First-principles data

r²SCAN+rVV10 run on borophosphosilicate glass with three B and two P to 14 Si (modelled as Si28B6P4O75), one Cl2 molecule, at one cell's bottleneck, in a ring of 8 Si, 1 B, 2 P and 11 O atoms, centred 1.82 Å from the nearest atom of the undisturbed glass, closest contact Cl to O 2.68 Å, at the transition state (remark: the glass is a bond-switching model) finished: largest harmonic wavenumber of the guest species with the host immobilized = 570 cm⁻¹, harmonic wavenumber ν̃ of the 2nd highest guest mode in a rigid glass matrix = 210 cm⁻¹, ω_harm of the guest (3rd highest mode, fixed host) = 150 cm⁻¹, ω_harm of the guest (4th highest mode, fixed host) = 120 cm⁻¹, ω_harm of the guest (5th highest mode, fixed host) = 80 cm⁻¹
r²SCAN+rVV10 run on glassy GeS2, one Ne atom, at one cell's bottleneck, in a ring of 9 Ge and 8 S atoms, centred 2.4 Å from the nearest atom of the undisturbed glass, closest contact Ne to S 2.84 Å, at the transition state (remark: a learned potential made the glass; the top is approximate, as no saddle converged) finished: largest harmonic wavenumber of the guest species with the host immobilized = 200 cm⁻¹, harmonic wavenumber ν̃ of the 2nd highest guest mode in a rigid glass matrix = 80 cm⁻¹
r²SCAN+rVV10 run on glassy GeSe2, one CH4 molecule, single-cell bottleneck, center-to-nearest-atom distance 2.5 Å in the pristine glass, closest approach 2.51 Å between H and Se, evaluated at the transition state (remark: a learned potential made the glass) finished: ω_harm of the guest (7th highest mode, fixed host) = 1320 cm⁻¹, ω_harm of the guest (8th highest mode, fixed host) = 1310 cm⁻¹, ω_harm of the guest (9th highest mode, fixed host) = 1300 cm⁻¹, ω_harm of the guest (10th highest mode, fixed host) = 420 cm⁻¹, ω_harm of the guest (11th highest mode, fixed host) = 300 cm⁻¹, ω_harm of the guest (12th highest mode, fixed host) = 280 cm⁻¹
r²SCAN+rVV10 run on glassy As2Se3, one CO2 molecule, static geometry at the minimum-energy site of one simulation cell, centre 2.54 Å from the closest atom of the guest-free glass, closest contact O···As = 2.93 Å (remark: a learned potential made the glass) finished: largest harmonic wavenumber of the guest species with the host immobilized = 2390 cm⁻¹, harmonic wavenumber ν̃ of the 2nd highest guest mode in a rigid glass matrix = 1350 cm⁻¹, ω_harm of the guest (3rd highest mode, fixed host) = 600 cm⁻¹, ω_harm of the guest (4th highest mode, fixed host) = 580 cm⁻¹, ω_harm of the guest (5th highest mode, fixed host) = 150 cm⁻¹, ω_harm of the guest (6th highest mode, fixed host) = 130 cm⁻¹
r²SCAN+rVV10 run on hydrogenated amorphous silicon carbonitride (SiCN:H) with 21% H (modelled as Si46N32C26H28), one CH4 molecule, at one cell's bottleneck, in a ring of 9 Si, 4 C and 5 N atoms, centred 1.18 Å from the nearest atom of the undisturbed glass, closest contact H to H 1.65 Å, at the transition state (remark: the glass is a bond-switching model; for the intact gas, which may also react with the glass) finished: ω_harm of the guest (7th highest mode, fixed host) = 1380 cm⁻¹, ω_harm of the guest (8th highest mode, fixed host) = 1340 cm⁻¹, ω_harm of the guest (9th highest mode, fixed host) = 1320 cm⁻¹, ω_harm of the guest (10th highest mode, fixed host) = 720 cm⁻¹, ω_harm of the guest (11th highest mode, fixed host) = 520 cm⁻¹, ω_harm of the guest (12th highest mode, fixed host) = 440 cm⁻¹
r²SCAN+rVV10 run on glassy ZrO2, one triplet O2 molecule, energetically preferred site in one glass model, centered 2.09 Å from the nearest atom of the unperturbed network, closest approach O–O at 2.39 Å, guest at rest (remark: a learned potential made the glass; bonds of the glass change; the search can miss sites where the gas takes an electron or reacts) finished: largest harmonic wavenumber of the guest species with the host immobilized = 1530 cm⁻¹, harmonic wavenumber ν̃ of the 2nd highest guest mode in a rigid glass matrix = 260 cm⁻¹, ω_harm of the guest (3rd highest mode, fixed host) = 210 cm⁻¹, ω_harm of the guest (4th highest mode, fixed host) = 200 cm⁻¹, ω_harm of the guest (5th highest mode, fixed host) = 170 cm⁻¹, ω_harm of the guest (6th highest mode, fixed host) = 120 cm⁻¹
r²SCAN+rVV10 run on glassy CaMgSi2O6, one triplet O2 molecule, energetically preferred site in one glass model, centered 2.24 Å from the nearest atom of the unperturbed network, closest approach O–O at 2.48 Å, guest at rest (remark: a learned potential made the glass; the search can miss sites where the gas takes an electron or reacts) finished: largest harmonic wavenumber of the guest species with the host immobilized = 1590 cm⁻¹, harmonic wavenumber ν̃ of the 2nd highest guest mode in a rigid glass matrix = 260 cm⁻¹, ω_harm of the guest (3rd highest mode, fixed host) = 220 cm⁻¹, ω_harm of the guest (4th highest mode, fixed host) = 150 cm⁻¹, ω_harm of the guest (5th highest mode, fixed host) = 140 cm⁻¹, ω_harm of the guest (6th highest mode, fixed host) = 90 cm⁻¹
r²SCAN+rVV10 run on glassy Zr2Al2O7, one H2 molecule, static geometry at the minimum-energy site of one simulation cell, centre 1.21 Å from the closest atom of the guest-free glass, closest contact H···Al = 2.09 Å (remark: a learned potential made the glass; bonds of the glass change; for the intact gas, which may also react with the glass) finished: largest harmonic wavenumber of the guest species with the host immobilized = 4200 cm⁻¹, harmonic wavenumber ν̃ of the 2nd highest guest mode in a rigid glass matrix = 960 cm⁻¹, ω_harm of the guest (3rd highest mode, fixed host) = 700 cm⁻¹, ω_harm of the guest (4th highest mode, fixed host) = 650 cm⁻¹, ω_harm of the guest (5th highest mode, fixed host) = 480 cm⁻¹, ω_harm of the guest (6th highest mode, fixed host) = 360 cm⁻¹